Simulation summary

* Ba2CaPt7Al2 [C2/m], Cd substituting for Al, 1 in 6: r2SCAN ΔE_sub 2.2 eV
* orthorhombic Ga2Al3N5 [Imm2], point defect Si_{Ga}, substituted fraction x = 1/10: PBEsol ΔE_sub 0.1 eV
* tetragonal VW2B2 [P4/mbm], point defect Hf_{V}, substituted fraction x = 1/6: optB88-vdW (remark: doubtful: it includes the strain energy of another functional's geometry) ΔE_sub 1.2 eV
* TaW3S3Se5 [P1], Re substituting for W (next to 1 S and 5 Se), 1 in 6: r2SCAN+D3(BJ) ΔE_sub 0.9 eV